NH2 adsorbed on the (0001) face of ruthenium already covered with 1.3 cyclopentadienyl ligands per square nanometer, surface cell area 1.59 nm² by RPBE//rev-vdW-DF2 (remark: the same calculation in rev-vdW-DF2 missed its lab check on clean surfaces; the clean surface's cell may differ in width) -> shift in adsorption energy vs. the clean surface (positive if weaker) 0.08 eV